Computed values

- PdNb$_2$Se$_6$ in C2/m: HSE06+D3(BJ) (remark: doubtful: it includes the strain energy of another functional's geometry) formation energy -0.8 eV per atom
- Sc2MoMn in P4mm: hybrid DFT (HSE06) (remark: doubtful: it includes the strain energy of another functional's geometry) formation energy 0.5 eV per atom
- Ti$_2$MoMn$_3$ in P4/mmm: DFT (r2SCAN) formation energy -0.1 eV per atom
- TiTaSe$_4$ in C2/m: DFT-LDA (remark: doubtful: it includes the strain energy of another functional's geometry) formation energy -0.8 eV per atom
- Fe$_4$Co$_4$Si$_3$Ge in Pm: PET-OMat-S (machine-learned potential) formation energy -0.3 eV per atom
- Mg$_4$Ac$_4$Ge$_4$IBr$_3$ in Pm: rev-vdW-DF2 formation energy -1.2 eV per atom
- RuSbP in Pmn21: hybrid DFT (HSE06) (remark: doubtful: it includes the strain energy of another functional's geometry) formation energy -0.6 eV per atom
- Hf$_4$SSe$_6$Te in Cm: rVV10 formation energy -1.3 eV per atom
- CsPbTlCl$_6$ in P312: PET-OMAD-S (machine-learned potential) formation energy -1.2 eV per atom
- Ir$_5$CuAl$_4$ in P4/mmm: DFT (r2SCAN) formation energy -0.8 eV per atom
- AgLiCdSiSe$_3$S in P1: DFT (PBEsol) formation energy -0.6 eV per atom
- La2Al2Ge in Cmcm: DFT (PBEsol) formation energy -0.6 eV per atom
- SrCoAsO6 in P312: DFT (PBEsol) formation energy -1.6 eV per atom
- Sc$_3$AsTe$_2$ in C2/c: hybrid DFT (HSE06) (remark: doubtful: it includes the strain energy of another functional's geometry) formation energy -1.4 eV per atom
- Mg2CdY3Au2Ag in Amm2: MACE-MPA-0 (machine-learned potential) formation energy -0.6 eV per atom
- RhCo2Ni2Al5 in P4/mmm: hybrid DFT (HSE06) (remark: doubtful: it includes the strain energy of another functional's geometry) formation energy -0.8 eV per atom
- CdAs$_2$ in Pna2$_1$: DFT (r2SCAN) formation energy -0.1 eV per atom; vs lab value: CdAs2 (tetragonal, I4122): formation enthalpy -17.5 kJ/mol (298 K)
- ZrSn$_4$S$_{10}$ in C2/m: r2SCAN+D3(BJ) formation energy -0.8 eV per atom
- Rh$_3$PtAl$_4$ in P4/mmm: hybrid DFT (HSE06) (remark: doubtful: it includes the strain energy of another functional's geometry) formation energy -1.3 eV per atom
- Sr4Ir3PtSi4 in I-42m: PET-MAD-S 1.6 (machine-learned potential) formation energy -0.8 eV per atom
- BaAg$_2$SiS$_2$Te$_2$ in C2: r2SCAN-L (remark: doubtful: it includes the strain energy of another functional's geometry) formation energy -0.8 eV per atom
- BaMg$_2$PNO$_8$ in P3: DFT (r2SCAN) formation energy -2.2 eV per atom
- LaNiPt3Ga6 in P-6m2: SevenNet-0 (machine-learned potential) formation energy -0.7 eV per atom
- Hf$_5$Nb$_3$In$_4$ in Cm: DFT (PBEsol) (remark: doubtful: it relaxed to a cell whose proportions differ from the given one's by over 8%) formation energy -0.1 eV per atom
- Pt5Cu2Ga in Pbam: DFT (PBEsol) formation energy -0.3 eV per atom
- Sr3GaSb3 in P21/c: BLYP (remark: doubtful: it includes the strain energy of another functional's geometry) formation energy -0.9 eV per atom
- Mg$_2$HfO$_4$ in C2/m: MACE-MPA-0 (machine-learned potential) formation energy -3.2 eV per atom
- Au2SnBi in P-6m2: DFT (PBEsol) formation energy -0.1 eV per atom
- Ti2PdSiGe in Pmc21: hybrid DFT (HSE06) formation energy -0.8 eV per atom
- Y4Zr4BiSb3 in Amm2: DFT (r2SCAN) formation energy -0.9 eV per atom
- PtPdNi$_2$SiGe$_3$ in Pm: DFT-LDA (remark: doubtful: it includes the strain energy of another functional's geometry) formation energy -0.5 eV per atom
- AgLi2AsTe4 in I-42m: AM05 (remark: doubtful: it includes the strain energy of another functional's geometry) formation energy -0.2 eV per atom